Computed values

## bare amorphous Al2O3, surface Al atom (bonded to 3 O, and to O of the adsorbate; 0.6 Å below the adsorbate-free surface's top heavy atom) beside reacted H2O (split into OH (on Al) and H (on O)), coverage 0.90 per nm²
r2SCAN on r2SCAN+rVV10 geometries results
remark: one small patch, and a learned potential made the glass; other products may be lower
Bader atomic charge q(Al) in the electronic ground state: 2.48 e
atoms-in-molecules (AIM) charge on Al with the core vacancy present and its charge counted: 2.97 e